Relaxed structures from a DFT study of P substituting for Ni at the coincidence interface of NiAl(110) with two sheets of graphene

They can include metastable forms and reference structures, such as a clean host or a free molecule. Learned potentials proposed many of the starting structures, and made any amorphous part.

A periodic cell (Al54C80Ni53P), relaxed in r2SCAN+rVV10 with the first 58 atoms held:
188
Lattice="8.5725 0 0 0 12.1234 0 -4.1205 0 20.717" pbc="T T T"
C -2.242 1.199 15.523
C -0.816 1.199 15.523
C 2.044 1.199 15.521
C 3.47 1.199 15.521
C -2.959 2.412 15.52
C -0.099 2.412 15.523
C 1.327 2.412 15.523
C 4.187 2.412 15.52
C -2.242 3.624 15.518
C -0.817 3.624 15.521
C 2.045 3.624 15.52
C 3.47 3.624 15.517
C -2.959 4.836 15.518
C -0.098 4.836 15.52
C 1.327 4.836 15.518
C 4.188 4.836 15.517
C -2.242 6.049 15.521
C -0.816 6.049 15.519
C 2.044 6.049 15.517
C 3.47 6.049 15.518
C -2.959 7.262 15.518
C -0.098 7.261 15.52
C 1.327 7.261 15.518
C 4.188 7.262 15.517
C -2.242 8.473 15.518
C -0.817 8.473 15.521
C 2.045 8.473 15.52
C 3.47 8.473 15.517
C -2.959 9.685 15.52
C -0.099 9.686 15.523
C 1.327 9.686 15.523
C 4.187 9.686 15.52
C -2.242 10.898 15.523
C -0.816 10.898 15.523
C 2.044 10.899 15.521
C 3.47 10.899 15.521
C -2.96 12.11 15.522
C -0.098 12.11 15.523
C 1.327 12.11 15.521
C 4.188 12.11 15.52
Al -2.02 2.006 19.077
Al 0.838 2.009 19.075
Al 3.696 2.007 19.075
Al -2.019 6.049 19.073
Al 0.839 6.049 19.079
Al 3.695 6.049 19.073
Al -2.02 10.091 19.077
Al 0.838 10.088 19.075
Al 3.696 10.09 19.075
Ni -3.449 4.03 19.255
Ni -0.593 4.028 19.253
Ni 2.267 4.027 19.254
Ni -3.449 8.068 19.255
Ni -0.593 8.07 19.253
Ni 2.267 8.07 19.254
Ni -3.45 12.11 19.255
Ni -0.588 12.11 19.254
Ni 2.263 12.11 19.255
Al 2.1 4.03 0.45
Al 4.958 4.029 0.449
Al 7.816 4.03 0.449
Al 2.1 8.067 0.45
Al 4.957 8.068 0.448
Al 7.816 8.068 0.45
Al 2.101 12.11 0.447
Ni 0.672 2.007 0.469
Ni 3.529 2.007 0.466
Ni 6.388 2.008 0.471
Ni 0.672 6.049 0.481
Ni 3.529 6.049 0.484
Ni 6.387 6.049 0.478
Ni 0.671 10.09 0.47
Ni 3.529 10.09 0.466
Ni 6.388 10.089 0.47
Al 4.96 12.11 0.451
Al 7.814 12.11 0.451
Al 2.101 2.011 2.474
Al 4.958 2.007 2.472
Al 7.82 2.007 2.476
Ni 0.669 4.033 2.465
Ni 3.53 4.029 2.463
Ni 6.388 4.031 2.46
Al 2.1 6.049 2.498
Al 4.961 6.049 2.498
Al 7.808 6.049 2.494
Ni 0.669 8.064 2.466
Ni 3.53 8.068 2.463
Ni 6.388 8.066 2.46
Al 2.101 10.086 2.474
Al 4.958 10.09 2.472
Al 7.819 10.09 2.476
Ni 0.679 12.11 2.464
Ni 3.525 12.11 2.455
Ni 6.389 12.111 2.483
Ni 0.682 2.002 4.501
Ni 3.529 2.015 4.49
Ni 6.389 1.992 4.49
Al -0.752 4.022 4.492
Al 2.102 4.034 4.498
Al 4.955 4.029 4.487
Ni 0.65 6.049 4.525
Ni 3.536 6.049 4.532
Al -0.753 8.076 4.492
Al 2.102 8.063 4.498
Al 4.955 8.068 4.487
Ni 0.682 10.095 4.502
Ni 3.528 10.083 4.49
Ni 6.389 10.105 4.489
Al -0.746 12.111 4.497
Al 2.109 12.111 4.486
Al 4.95 12.11 4.487
Ni 6.386 6.048 4.57
Al -0.745 1.983 6.51
Al 2.12 2.023 6.509
Al 4.944 1.996 6.5
Ni 0.66 4.033 6.513
Ni 6.383 3.966 6.45
Ni 3.547 4.061 6.522
Al 2.062 6.048 6.511
Ni 3.546 8.037 6.521
Ni 0.661 8.065 6.514
Ni 6.383 8.131 6.45
Al -0.746 10.114 6.511
Al 2.121 10.074 6.509
Al 4.944 10.101 6.499
Ni 0.706 12.111 6.512
Ni 3.525 12.11 6.496
Ni 6.377 12.11 6.514
Al -0.8 6.049 6.591
Al 4.999 6.049 6.602
Ni 0.726 1.962 8.425
Ni 3.535 2.006 8.44
Ni 6.357 2.017 8.408
Ni 3.406 6.048 8.416
Ni 0.726 10.136 8.425
Ni 3.535 10.092 8.44
Ni 6.356 10.08 8.408
Ni 0.671 6.05 8.511
Al -0.709 3.876 8.593
Al 2.108 4.008 8.642
Al 4.977 4.046 8.575
Al 2.11 8.09 8.643
Al 4.977 8.052 8.576
Al -0.711 8.222 8.593
Al -0.765 12.11 8.606
Al 2.136 12.111 8.638
Al 4.965 12.111 8.624
P -1.6 6.049 9.067
C -0.848 1.21 12.182
C 0.576 1.21 12.179
C 3.439 1.21 12.179
C 4.863 1.21 12.181
C -1.567 2.421 12.192
C 1.296 2.421 12.188
C 2.72 2.421 12.187
C 5.582 2.421 12.192
C -0.848 3.634 12.207
C 0.577 3.634 12.202
C 3.438 3.634 12.196
C 4.863 3.633 12.199
C -1.566 4.846 12.229
C 1.296 4.846 12.209
C 2.72 4.846 12.202
C 5.582 4.846 12.217
C -0.847 6.059 12.239
C 0.577 6.059 12.221
C 3.439 6.059 12.204
C 4.863 6.059 12.213
C -1.566 7.271 12.229
C 1.296 7.271 12.209
C 2.72 7.271 12.202
C 5.582 7.271 12.216
C -0.848 8.483 12.207
C 0.577 8.483 12.201
C 3.438 8.483 12.196
C 4.863 8.484 12.198
C -1.567 9.696 12.192
C 1.296 9.696 12.188
C 2.72 9.696 12.187
C 5.582 9.696 12.192
C -0.848 10.908 12.181
C 0.576 10.907 12.179
C 3.439 10.907 12.179
C 4.863 10.908 12.181
C -1.566 12.12 12.177
C 1.295 12.12 12.175
C 2.72 12.12 12.174
C 5.582 12.12 12.177

A periodic cell (Al54C80Ni53P), relaxed in r2SCAN+rVV10 with the first 58 atoms held:
188
Lattice="8.5725 0 0 0 12.1234 0 -4.1205 0 20.717" pbc="T T T"
C -2.242 1.199 15.523
C -0.816 1.199 15.523
C 2.044 1.199 15.521
C 3.47 1.199 15.521
C -2.959 2.412 15.52
C -0.099 2.412 15.523
C 1.327 2.412 15.523
C 4.187 2.412 15.52
C -2.242 3.624 15.518
C -0.817 3.624 15.521
C 2.045 3.624 15.52
C 3.47 3.624 15.517
C -2.959 4.836 15.518
C -0.098 4.836 15.52
C 1.327 4.836 15.518
C 4.188 4.836 15.517
C -2.242 6.049 15.521
C -0.816 6.049 15.519
C 2.044 6.049 15.517
C 3.47 6.049 15.518
C -2.959 7.262 15.518
C -0.098 7.261 15.52
C 1.327 7.261 15.518
C 4.188 7.262 15.517
C -2.242 8.473 15.518
C -0.817 8.473 15.521
C 2.045 8.473 15.52
C 3.47 8.473 15.517
C -2.959 9.685 15.52
C -0.099 9.686 15.523
C 1.327 9.686 15.523
C 4.187 9.686 15.52
C -2.242 10.898 15.523
C -0.816 10.898 15.523
C 2.044 10.899 15.521
C 3.47 10.899 15.521
C -2.96 12.11 15.522
C -0.098 12.11 15.523
C 1.327 12.11 15.521
C 4.188 12.11 15.52
Al -2.02 2.006 19.077
Al 0.838 2.009 19.075
Al 3.696 2.007 19.075
Al -2.019 6.049 19.073
Al 0.839 6.049 19.079
Al 3.695 6.049 19.073
Al -2.02 10.091 19.077
Al 0.838 10.088 19.075
Al 3.696 10.09 19.075
Ni -3.449 4.03 19.255
Ni -0.593 4.028 19.253
Ni 2.267 4.027 19.254
Ni -3.449 8.068 19.255
Ni -0.593 8.07 19.253
Ni 2.267 8.07 19.254
Ni -3.45 12.11 19.255
Ni -0.588 12.11 19.254
Ni 2.263 12.11 19.255
Al 2.101 4.029 0.449
Al 4.958 4.03 0.449
Al 7.815 4.03 0.449
Al 2.101 8.069 0.45
Al 4.958 8.068 0.449
Al 7.815 8.068 0.449
Al 2.099 12.111 0.45
Al 4.958 12.111 0.448
Ni 0.67 2.008 0.47
Ni 3.53 2.007 0.466
Ni 6.387 2.008 0.47
Ni 0.673 6.049 0.478
Ni 3.528 6.049 0.484
Ni 6.387 6.049 0.481
Ni 0.67 10.09 0.471
Ni 3.53 10.091 0.466
Ni 6.387 10.09 0.469
Al 7.815 12.111 0.451
Al 2.101 2.008 2.472
Al 4.958 2.012 2.474
Al 7.812 2.008 2.477
Ni 0.671 4.032 2.46
Ni 3.53 4.03 2.463
Ni 6.39 4.034 2.466
Al 2.097 6.05 2.498
Al 4.958 6.049 2.497
Al 7.824 6.049 2.494
Ni 0.671 8.067 2.46
Ni 3.53 8.069 2.463
Ni 6.39 8.065 2.465
Al 2.101 10.091 2.472
Al 4.958 10.087 2.474
Al 7.811 10.091 2.476
Ni 0.67 12.111 2.483
Ni 3.533 12.111 2.454
Ni 6.38 12.111 2.464
Ni 0.67 1.994 4.49
Ni 3.531 2.016 4.49
Ni 6.376 2.003 4.502
Al -0.761 4.023 4.492
Al 2.104 4.031 4.487
Al 4.957 4.035 4.498
Ni 3.523 6.05 4.529
Ni 6.41 6.05 4.525
Al -0.762 8.077 4.492
Al 2.104 8.069 4.487
Al 4.957 8.065 4.498
Ni 0.67 10.105 4.49
Ni 3.53 10.084 4.491
Ni 6.376 10.097 4.502
Al -0.767 12.111 4.497
Al 2.108 12.112 4.487
Al 4.949 12.111 4.487
Ni 0.672 6.05 4.569
Ni 0.675 3.967 6.45
Ni 0.675 8.133 6.45
Al -0.768 1.984 6.511
Al 2.114 1.998 6.499
Al 4.938 2.024 6.51
Ni 6.398 4.035 6.516
Ni 3.513 4.062 6.521
Al 4.995 6.05 6.51
Ni 3.513 8.038 6.522
Ni 6.398 8.065 6.514
Al -0.768 10.115 6.51
Al 2.114 10.103 6.499
Al 4.938 10.075 6.509
Ni 0.683 12.112 6.515
Ni 3.533 12.112 6.496
Ni 6.353 12.111 6.511
Al -0.712 6.05 6.591
Al 2.061 6.049 6.599
Ni 0.704 2.016 8.409
Ni 3.521 2.007 8.441
Ni 6.334 1.966 8.424
Ni 3.653 6.05 8.415
Ni 0.703 10.084 8.409
Ni 3.521 10.093 8.441
Ni 6.335 10.134 8.425
Ni 6.384 6.049 8.504
Al -0.801 3.878 8.594
Al 2.081 4.048 8.571
Al 4.949 4.007 8.648
Al 2.081 8.051 8.571
Al 4.95 8.092 8.646
Al -0.802 8.222 8.595
Al -0.751 12.112 8.606
Al 2.095 12.112 8.627
Al 4.925 12.112 8.633
P 0.086 6.051 9.071
C -1.515 0.011 12.177
C 1.346 0.011 12.173
C 2.771 0.011 12.173
C 5.632 0.011 12.179
C -0.797 1.223 12.181
C 0.628 1.223 12.178
C 3.49 1.223 12.179
C 4.914 1.223 12.182
C -1.516 2.435 12.191
C 1.347 2.435 12.188
C 2.771 2.435 12.187
C 5.633 2.435 12.191
C -0.797 3.648 12.205
C 0.628 3.647 12.204
C 3.489 3.647 12.198
C 4.914 3.647 12.197
C -1.516 4.86 12.224
C 1.347 4.86 12.22
C 2.771 4.86 12.207
C 5.632 4.86 12.213
C -0.797 6.072 12.239
C 0.628 6.072 12.234
C 3.491 6.072 12.209
C 4.914 6.072 12.215
C -1.516 7.284 12.223
C 1.347 7.285 12.219
C 2.771 7.285 12.206
C 5.632 7.284 12.213
C -0.797 8.497 12.204
C 0.628 8.497 12.203
C 3.489 8.498 12.197
C 4.914 8.497 12.197
C -1.516 9.71 12.19
C 1.347 9.71 12.187
C 2.771 9.71 12.186
C 5.633 9.71 12.19
C -0.797 10.921 12.18
C 0.627 10.921 12.177
C 3.49 10.921 12.178
C 4.914 10.921 12.181

A periodic cell (Al54C80Ni53P), relaxed in r2SCAN+rVV10 with the first 58 atoms held:
188
Lattice="8.5725 0 0 0 12.1234 0 -4.1205 0 20.717" pbc="T T T"
C -2.242 1.199 15.523
C -0.816 1.199 15.523
C 2.044 1.199 15.521
C 3.47 1.199 15.521
C -2.959 2.412 15.52
C -0.099 2.412 15.523
C 1.327 2.412 15.523
C 4.187 2.412 15.52
C -2.242 3.624 15.518
C -0.817 3.624 15.521
C 2.045 3.624 15.52
C 3.47 3.624 15.517
C -2.959 4.836 15.518
C -0.098 4.836 15.52
C 1.327 4.836 15.518
C 4.188 4.836 15.517
C -2.242 6.049 15.521
C -0.816 6.049 15.519
C 2.044 6.049 15.517
C 3.47 6.049 15.518
C -2.959 7.262 15.518
C -0.098 7.261 15.52
C 1.327 7.261 15.518
C 4.188 7.262 15.517
C -2.242 8.473 15.518
C -0.817 8.473 15.521
C 2.045 8.473 15.52
C 3.47 8.473 15.517
C -2.959 9.685 15.52
C -0.099 9.686 15.523
C 1.327 9.686 15.523
C 4.187 9.686 15.52
C -2.242 10.898 15.523
C -0.816 10.898 15.523
C 2.044 10.899 15.521
C 3.47 10.899 15.521
C -2.96 12.11 15.522
C -0.098 12.11 15.523
C 1.327 12.11 15.521
C 4.188 12.11 15.52
Al -2.02 2.006 19.077
Al 0.838 2.009 19.075
Al 3.696 2.007 19.075
Al -2.019 6.049 19.073
Al 0.839 6.049 19.079
Al 3.695 6.049 19.073
Al -2.02 10.091 19.077
Al 0.838 10.088 19.075
Al 3.696 10.09 19.075
Ni -3.449 4.03 19.255
Ni -0.593 4.028 19.253
Ni 2.267 4.027 19.254
Ni -3.449 8.068 19.255
Ni -0.593 8.07 19.253
Ni 2.267 8.07 19.254
Ni -3.45 12.11 19.255
Ni -0.588 12.11 19.254
Ni 2.263 12.11 19.255
Al 2.101 4.031 0.448
Al 4.956 4.028 0.446
Al 7.818 4.028 0.448
Al 2.101 12.111 0.448
Al 4.956 12.115 0.448
Al 7.817 12.114 0.447
Ni 0.677 2.009 0.479
Ni 3.525 2.01 0.47
Ni 6.387 2.01 0.501
Ni 0.675 6.053 0.468
Ni 3.526 6.05 0.47
Ni 6.385 6.053 0.466
Al 2.103 8.071 0.452
Al 4.957 8.071 0.454
Al 7.811 8.071 0.453
Ni 0.674 10.089 0.468
Ni 3.527 10.092 0.47
Ni 6.385 10.089 0.466
Al 2.103 2.012 2.486
Al 4.95 2.012 2.484
Al 7.825 2.013 2.49
Ni 0.682 4.033 2.465
Ni 3.524 4.035 2.462
Ni 6.384 4.033 2.463
Al 7.822 6.049 2.46
Al 2.105 6.057 2.487
Al 4.945 6.053 2.467
Ni 0.674 8.073 2.461
Ni 3.528 8.074 2.477
Ni 6.379 8.073 2.498
Al 2.104 10.09 2.486
Al 4.946 10.095 2.467
Al 7.821 10.098 2.46
Ni 0.682 12.113 2.464
Ni 3.524 12.112 2.462
Ni 6.385 12.116 2.463
Ni 6.384 5.971 4.42
Ni 6.385 10.182 4.42
Al -0.742 0.024 4.486
Al 4.941 0.005 4.489
Ni 0.694 2.016 4.527
Ni 3.526 2.015 4.513
Ni 6.38 2.015 4.512
Al -0.743 4.006 4.485
Al 2.11 4.05 4.497
Al 4.941 4.024 4.489
Ni 0.651 6.063 4.492
Ni 3.549 6.094 4.529
Al -0.787 8.077 4.498
Al 2.064 8.077 4.51
Al 4.995 8.076 4.539
Ni 0.65 10.09 4.491
Ni 3.55 10.06 4.527
Al 2.11 12.104 4.496
Ni 0.71 0.033 6.517
Al -0.763 2.017 6.534
Al 2.133 2.018 6.545
Al 4.958 2.017 6.53
Ni 0.709 4.003 6.518
Ni 3.534 4.046 6.514
Ni 6.37 4.055 6.49
Al -0.71 5.944 6.478
Al 2.079 6.059 6.526
Al 4.965 6.079 6.516
Ni 3.446 8.079 6.503
Al 2.079 10.098 6.522
Al 4.964 10.079 6.515
Al -0.709 10.213 6.479
Ni 3.534 12.111 6.513
Ni 6.37 12.102 6.49
Ni 0.547 8.079 6.583
P 6.645 8.079 6.948
Ni 0.684 2.018 8.448
Ni 6.378 2.02 8.44
Ni 3.531 6.07 8.418
Ni 6.47 6.189 8.41
Ni 6.468 9.973 8.41
Ni 3.525 10.092 8.416
Ni 3.559 2.018 8.466
Ni 0.665 6.05 8.463
Ni 0.672 10.115 8.46
Al -0.764 4.04 8.619
Al 2.119 4.042 8.63
Al 4.987 4.078 8.611
Al 2.099 8.079 8.622
Al -0.765 12.12 8.615
Al 2.119 12.122 8.635
Al 4.987 12.081 8.609
Al 4.843 8.082 8.795
Al -0.583 8.086 9.08
C -0.821 1.206 12.182
C 0.603 1.206 12.18
C 3.465 1.206 12.18
C 4.889 1.206 12.181
C -1.54 2.417 12.182
C 1.322 2.418 12.181
C 2.746 2.418 12.181
C 5.609 2.417 12.182
C -0.821 3.63 12.187
C 0.604 3.63 12.187
C 3.465 3.63 12.186
C 4.89 3.63 12.184
C -1.54 4.842 12.198
C 1.322 4.842 12.196
C 2.747 4.842 12.193
C 5.608 4.843 12.196
C -0.821 6.053 12.214
C 0.603 6.054 12.208
C 3.465 6.054 12.202
C 4.889 6.054 12.206
C -1.54 7.265 12.215
C 1.322 7.266 12.213
C 2.747 7.267 12.208
C 5.607 7.266 12.212
C -0.822 8.48 12.21
C 0.605 8.48 12.213
C 3.464 8.48 12.207
C 4.89 8.48 12.205
C -1.541 9.694 12.207
C 1.323 9.693 12.205
C 2.746 9.693 12.202
C 5.609 9.693 12.204
C -0.821 10.904 12.197
C 0.603 10.904 12.193
C 3.465 10.904 12.191
C 4.889 10.904 12.193
C -1.54 12.117 12.186
C 1.322 12.117 12.183
C 2.747 12.117 12.181
C 5.608 12.117 12.185

A periodic cell (Al54C80Ni53P), relaxed in r2SCAN+rVV10 with the first 58 atoms held:
188
Lattice="8.5725 0 0 0 12.1234 0 -4.1205 0 20.717" pbc="T T T"
C -2.242 1.199 15.523
C -0.816 1.199 15.523
C 2.044 1.199 15.521
C 3.47 1.199 15.521
C -2.959 2.412 15.52
C -0.099 2.412 15.523
C 1.327 2.412 15.523
C 4.187 2.412 15.52
C -2.242 3.624 15.518
C -0.817 3.624 15.521
C 2.045 3.624 15.52
C 3.47 3.624 15.517
C -2.959 4.836 15.518
C -0.098 4.836 15.52
C 1.327 4.836 15.518
C 4.188 4.836 15.517
C -2.242 6.049 15.521
C -0.816 6.049 15.519
C 2.044 6.049 15.517
C 3.47 6.049 15.518
C -2.959 7.262 15.518
C -0.098 7.261 15.52
C 1.327 7.261 15.518
C 4.188 7.262 15.517
C -2.242 8.473 15.518
C -0.817 8.473 15.521
C 2.045 8.473 15.52
C 3.47 8.473 15.517
C -2.959 9.685 15.52
C -0.099 9.686 15.523
C 1.327 9.686 15.523
C 4.187 9.686 15.52
C -2.242 10.898 15.523
C -0.816 10.898 15.523
C 2.044 10.899 15.521
C 3.47 10.899 15.521
C -2.96 12.11 15.522
C -0.098 12.11 15.523
C 1.327 12.11 15.521
C 4.188 12.11 15.52
Al -2.02 2.006 19.077
Al 0.838 2.009 19.075
Al 3.696 2.007 19.075
Al -2.019 6.049 19.073
Al 0.839 6.049 19.079
Al 3.695 6.049 19.073
Al -2.02 10.091 19.077
Al 0.838 10.088 19.075
Al 3.696 10.09 19.075
Ni -3.449 4.03 19.255
Ni -0.593 4.028 19.253
Ni 2.267 4.027 19.254
Ni -3.449 8.068 19.255
Ni -0.593 8.07 19.253
Ni 2.267 8.07 19.254
Ni -3.45 12.11 19.255
Ni -0.588 12.11 19.254
Ni 2.263 12.11 19.255
Al 2.1 4.029 0.45
Al 4.958 4.03 0.448
Al 7.815 4.03 0.45
Al 2.1 8.069 0.449
Al 4.959 8.068 0.449
Al 7.815 8.067 0.45
Al 2.103 12.11 0.449
Al 7.815 12.11 0.447
Ni 0.671 2.007 0.466
Ni 3.532 2.008 0.471
Ni 6.387 2.008 0.469
Ni 0.672 6.049 0.484
Ni 3.528 6.049 0.478
Ni 6.388 6.049 0.482
Ni 0.671 10.091 0.466
Ni 3.531 10.09 0.471
Ni 6.387 10.09 0.47
Al 4.957 12.11 0.452
Al 2.1 2.007 2.472
Al 4.963 2.007 2.476
Al 7.816 2.011 2.474
Ni 0.672 4.029 2.463
Ni 3.531 4.031 2.46
Ni 6.383 4.034 2.465
Al 2.104 6.049 2.499
Al 4.95 6.049 2.494
Al 7.816 6.049 2.498
Ni 0.672 8.069 2.463
Ni 3.53 8.066 2.46
Ni 6.384 8.063 2.466
Al 2.1 10.09 2.472
Al 4.962 10.09 2.477
Al 7.816 10.086 2.474
Ni 0.668 12.11 2.454
Ni 3.531 12.111 2.483
Ni 6.394 12.11 2.464
Ni 0.671 2.015 4.49
Ni 3.532 1.993 4.49
Ni 6.397 2.002 4.501
Al -0.756 4.034 4.498
Al 2.097 4.03 4.487
Al 4.963 4.022 4.492
Ni 0.679 6.049 4.532
Ni 6.365 6.049 4.525
Al -0.755 8.063 4.498
Al 2.098 8.068 4.487
Al 4.962 8.076 4.492
Ni 0.671 10.083 4.49
Ni 3.532 10.105 4.49
Ni 6.398 10.095 4.502
Al -0.748 12.111 4.487
Al 2.093 12.11 4.488
Al 4.969 12.111 4.497
Ni 3.529 6.048 4.57
Al -0.737 2.023 6.509
Al 2.087 1.996 6.5
Al 4.97 1.984 6.511
Ni 3.526 3.967 6.451
Ni 6.375 4.033 6.513
Ni 0.69 4.061 6.522
Al -0.795 6.049 6.511
Ni 0.689 8.037 6.521
Ni 3.526 8.131 6.45
Ni 6.376 8.065 6.515
Al -0.736 10.075 6.509
Al 2.087 10.101 6.499
Al 4.97 10.114 6.511
Ni 0.668 12.11 6.496
Ni 3.519 12.111 6.514
Ni 6.421 12.111 6.512
Al 2.142 6.049 6.602
Al 4.915 6.049 6.591
Ni 0.677 2.006 8.44
Ni 3.499 2.018 8.408
Ni 6.441 1.962 8.425
Ni 0.549 6.049 8.416
Ni 0.678 10.092 8.44
Ni 3.499 10.08 8.408
Ni 6.441 10.136 8.425
Ni 6.386 6.05 8.511
Al 5.006 3.876 8.594
Al -0.749 4.008 8.642
Al 2.12 4.047 8.576
Al -0.747 8.09 8.643
Al 2.119 8.051 8.576
Al 5.004 8.223 8.594
Al -0.721 12.11 8.638
Al 2.108 12.111 8.625
Al 4.95 12.11 8.606
P 4.116 6.049 9.068
C -2.295 1.182 12.179
C 0.567 1.182 12.179
C 1.991 1.182 12.181
C 4.853 1.182 12.18
C -1.576 2.394 12.187
C -0.152 2.394 12.187
C 2.71 2.393 12.191
C 4.134 2.393 12.191
C -2.295 3.606 12.201
C 0.567 3.606 12.195
C 1.991 3.606 12.199
C 4.853 3.606 12.205
C -1.576 4.819 12.208
C -0.151 4.819 12.202
C 2.71 4.818 12.215
C 4.135 4.818 12.228
C -2.295 6.031 12.221
C 0.567 6.031 12.203
C 1.991 6.031 12.212
C 4.854 6.031 12.237
C -1.576 7.243 12.208
C -0.151 7.243 12.203
C 2.71 7.243 12.215
C 4.135 7.243 12.229
C -2.295 8.456 12.201
C 0.567 8.456 12.196
C 1.992 8.456 12.199
C 4.853 8.456 12.206
C -1.576 9.668 12.187
C -0.152 9.668 12.187
C 2.71 9.668 12.191
C 4.134 9.668 12.191
C -2.295 10.88 12.179
C 0.567 10.88 12.179
C 1.991 10.88 12.181
C 4.853 10.88 12.18
C -1.576 12.092 12.174
C -0.151 12.092 12.174
C 2.71 12.092 12.176
C 4.135 12.092 12.177

A periodic cell (Al54C80Ni53P), relaxed in r2SCAN+rVV10 with the first 58 atoms held:
188
Lattice="8.5725 0 0 0 12.1234 0 -4.1205 0 20.717" pbc="T T T"
C -2.242 1.199 15.523
C -0.816 1.199 15.523
C 2.044 1.199 15.521
C 3.47 1.199 15.521
C -2.959 2.412 15.52
C -0.099 2.412 15.523
C 1.327 2.412 15.523
C 4.187 2.412 15.52
C -2.242 3.624 15.518
C -0.817 3.624 15.521
C 2.045 3.624 15.52
C 3.47 3.624 15.517
C -2.959 4.836 15.518
C -0.098 4.836 15.52
C 1.327 4.836 15.518
C 4.188 4.836 15.517
C -2.242 6.049 15.521
C -0.816 6.049 15.519
C 2.044 6.049 15.517
C 3.47 6.049 15.518
C -2.959 7.262 15.518
C -0.098 7.261 15.52
C 1.327 7.261 15.518
C 4.188 7.262 15.517
C -2.242 8.473 15.518
C -0.817 8.473 15.521
C 2.045 8.473 15.52
C 3.47 8.473 15.517
C -2.959 9.685 15.52
C -0.099 9.686 15.523
C 1.327 9.686 15.523
C 4.187 9.686 15.52
C -2.242 10.898 15.523
C -0.816 10.898 15.523
C 2.044 10.899 15.521
C 3.47 10.899 15.521
C -2.96 12.11 15.522
C -0.098 12.11 15.523
C 1.327 12.11 15.521
C 4.188 12.11 15.52
Al -2.02 2.006 19.077
Al 0.838 2.009 19.075
Al 3.696 2.007 19.075
Al -2.019 6.049 19.073
Al 0.839 6.049 19.079
Al 3.695 6.049 19.073
Al -2.02 10.091 19.077
Al 0.838 10.088 19.075
Al 3.696 10.09 19.075
Ni -3.449 4.03 19.255
Ni -0.593 4.028 19.253
Ni 2.267 4.027 19.254
Ni -3.449 8.068 19.255
Ni -0.593 8.07 19.253
Ni 2.267 8.07 19.254
Ni -3.45 12.11 19.255
Ni -0.588 12.11 19.254
Ni 2.263 12.11 19.255
Al 2.098 4.03 0.45
Al 4.958 4.03 0.446
Al 2.101 8.072 0.449
Al 4.958 8.072 0.449
Al 7.815 8.072 0.449
Al 2.101 12.111 0.449
Al 7.814 12.111 0.449
Ni 0.67 2.009 0.47
Ni 3.53 2.01 0.466
Ni 6.386 2.009 0.469
Al 7.816 4.03 0.451
Ni 3.529 6.05 0.465
Ni 6.388 6.05 0.47
Ni 0.67 6.05 0.47
Ni 0.672 10.091 0.478
Ni 3.529 10.091 0.484
Ni 6.386 10.091 0.481
Al 4.958 12.11 0.451
Al 2.101 2.011 2.471
Al 4.957 2.008 2.473
Al 7.811 2.012 2.475
Ni 0.67 4.032 2.483
Ni 3.533 4.032 2.454
Ni 6.38 4.032 2.463
Al 2.101 6.052 2.472
Al 4.957 6.056 2.473
Al 7.812 6.052 2.476
Ni 0.671 8.076 2.46
Ni 3.529 8.074 2.462
Ni 6.389 8.078 2.466
Al 2.097 10.094 2.498
Al 4.958 10.094 2.497
Al 7.823 10.093 2.493
Ni 0.67 12.111 2.459
Ni 3.529 12.113 2.463
Ni 6.39 12.109 2.465
Al -0.762 0 4.491
Ni 0.669 2.03 4.488
Ni 3.53 2.007 4.489
Ni 6.376 2.02 4.5
Al -0.768 4.035 4.495
Al 2.108 4.035 4.487
Al 4.949 4.035 4.486
Ni 0.67 6.041 4.49
Ni 3.53 6.062 4.489
Ni 6.375 6.05 4.501
Al -0.762 8.069 4.492
Al 2.104 8.077 4.487
Al 4.956 8.082 4.498
Ni 3.522 10.096 4.53
Ni 6.408 10.097 4.523
Al 2.104 12.116 4.486
Al 4.956 12.111 4.497
Ni 0.672 10.097 4.568
Ni 0.675 0.059 6.446
Ni 0.675 8.016 6.448
Al -0.769 2.041 6.509
Al 2.113 2.028 6.497
Al 4.937 2 6.508
Ni 0.681 4.038 6.513
Ni 3.533 4.037 6.495
Ni 6.353 4.037 6.511
Al -0.769 6.033 6.51
Al 2.114 6.046 6.5
Al 4.938 6.073 6.508
Ni 3.513 8.111 6.521
Ni 6.397 8.084 6.514
Al 4.995 10.099 6.511
Ni 3.51 12.086 6.523
Ni 6.397 12.115 6.512
Al -0.713 10.099 6.588
Al 2.059 10.098 6.6
Ni 0.703 2.01 8.406
Ni 3.519 2.016 8.439
Ni 6.333 2.065 8.423
Ni 6.334 6.014 8.423
Ni 0.698 6.067 8.409
Ni 3.525 6.057 8.441
Ni 3.651 10.101 8.415
Ni 6.389 10.098 8.504
Al 4.952 0.018 8.643
Al -0.806 0.152 8.589
Al -0.75 4.037 8.608
Al 2.095 4.04 8.62
Al 4.922 4.037 8.636
Al -0.801 7.931 8.591
Al 2.082 8.092 8.571
Al 4.95 8.059 8.647
Al 2.077 12.101 8.574
P 0.097 10.107 9.058
C -0.781 1.188 12.197
C 0.643 1.188 12.194
C 3.505 1.188 12.189
C 4.93 1.188 12.191
C -1.5 2.399 12.18
C 1.362 2.399 12.179
C 2.786 2.4 12.177
C 5.649 2.399 12.18
C -0.781 3.612 12.171
C 0.644 3.612 12.172
C 3.505 3.612 12.172
C 4.93 3.612 12.171
C -1.499 4.825 12.176
C 1.362 4.825 12.174
C 2.787 4.825 12.173
C 5.649 4.825 12.177
C -0.78 6.037 12.189
C 0.643 6.037 12.185
C 3.506 6.037 12.183
C 4.93 6.037 12.187
C -1.499 7.249 12.204
C 1.362 7.249 12.202
C 2.787 7.249 12.198
C 5.648 7.249 12.201
C -0.781 8.461 12.225
C 0.644 8.461 12.226
C 3.505 8.461 12.211
C 4.93 8.461 12.21
C -1.5 9.674 12.236
C 1.363 9.674 12.237
C 2.787 9.674 12.221
C 5.649 9.674 12.224
C -0.781 10.886 12.24
C 0.644 10.886 12.238
C 3.506 10.886 12.214
C 4.93 10.886 12.217
C -1.499 12.098 12.215
C 1.362 12.098 12.212
C 2.787 12.099 12.203
C 5.648 12.098 12.208
